{"formula": "gas-phase oxidative addition of SiH₂Cl₂ to Co(CO)₂(NO) to form CoH(SiHCl₂)(CO)₂(NO)", "xc": "transition-state theory with Eckart tunneling on ωB97M-V//ωB97X-D3(BJ)", "remark": "this method missed its lab check on rates; in ωB97M-V at 300 °C it's limited by the product's own Gibbs energy, so only an upper bound; spin-contaminated; part of the path wasn't followed, so the barrier may be higher; overstated, as the saddle lies below the reactants; may be far slower at low pressure; the bond is only partly broken in the product", "decadic logarithm of the fraction of reactive collisions in the infinite-pressure limit at 100 °C": -0.3, "decadic logarithm of the fraction of reactive collisions in the infinite-pressure limit at 200 °C": -1.4, "decadic logarithm of the fraction of reactive collisions in the infinite-pressure limit at 300 °C": -2.3, "decadic logarithm of the fraction of reactive collisions in the infinite-pressure limit at 400 °C": -2.8}
{"formula": "H-terminated Si(100)-(2×1) (one H per dimer atom)", "case": "C atom (in C2H5O; bonded to 3 H and C) of reacted MeCHO (turned into C2H5O (with H from the slab, on Si)), coverage 0.85 per nm²", "xc": "HSE06 ΔSCF on r²SCAN+rVV10 geometries", "remark": "other products may be lower", "binding energy E_b of the carbon 1s level with respect to the vacuum level of the surface without adsorbates (calibrated to one measured line) [eV]": 289.65}
{"formula": "α-Al₂O₃ (0001), hydroxylated to 15.3 bridging OH per nm², with 5.8 HCl adsorbed per nm²", "case": "1.37 nm² cell", "xc": "r²SCAN+rVV10", "mean QTAIM (Bader) atomic charge of added H bonded to 1 Cl [e]": 0.38, "average H-Cl distance for added H with 1 bonded Cl neighbors [Å]": 1.332}
{"formula": "phosphorus impurity at the CSL Σ9 (221)[11̄0] symmetric tilt boundary in fcc rhodium", "case": "most stable interstitial site, one solute atom per 0.87 nm²", "xc": "DFT-r2SCAN", "remark": "this method missed its lab check", "dopant or impurity segregation energy, bulk Rh substitutional site as zero (negative if trapped) [eV]": -1.75}
{"formula": "the gas-phase dissociative electron attachment e⁻ + Rh(iPr-amd) → Rh + iPr-amd⁻", "case": "iPr-amd: N,N'-diisopropylacetamidinato", "xc": "PBE0-D3(BJ)//ωB97X-D3(BJ)", "remark": "not checked against measurements; a ground state's spin is unsure; an atom's spin-orbit lowering may be too small", "thermochemical reaction threshold ΔE(0 K) [eV]": 1.11}
{"formula": "Si₃N₄(0001) (β phase, NH₂: 6.0 nm⁻², NH: 6.0 nm⁻²)", "case": "Hf atom (in C7H14HfN3; bonded to 3 N and 5 C, and to N of the surface) of the adsorbed product of the step N-Hf(C5H5)(NMe2)2* + N2H4 → N-Hf(C5H5)(NMe2)(NHNH2)* + HNMe2 (earlier: HfCp(NMe2)3 binds at N-H and loses NMe2 as HNMe2), coverage 0.67 per nm²", "xc": "r²SCAN on r²SCAN+rVV10 geometries", "remark": "the product may have lower forms", "atoms-in-molecules (AIM) charge on Hf in the ground state [e]": 2.33, "net Bader charge of the core-ionized hafnium atom, core-hole charge included [e]": 2.31, "Bader electrons gained by the adsorbate upon core-hole creation (overestimates the charge transfer)": 0.29}
{"formula": "cyclo[C(CHCH₂)CHCH(O)CHCHCH]* on Mo(111)", "xc": "optB88-vdW//rev-vdW-DF2", "remark": "the same calculation in rev-vdW-DF2 missed its lab check", "E_form (ref. CH₄(g), H₂O(g), H₂(g)) [eV]": 5.61}
{"formula": "α-cristobalite SiO₂ (101) with silanol number α_OH = 4.9 nm⁻² (single silanols)", "case": "F atom (bonded to Si; accepting an H bond from O; one of 2 alike) of intact adsorbed SiF2, coverage 0.61 per nm²", "xc": "HSE06 ΔSCF on r²SCAN+rVV10 geometries", "remark": "its lab check passed, but had no case like this; at best metastable, as a reacted form is lower", "binding energy E_b of the fluorine 1s level with respect to the vacuum level of the surface without adsorbates (calibrated to one measured line) [eV]": 691.66}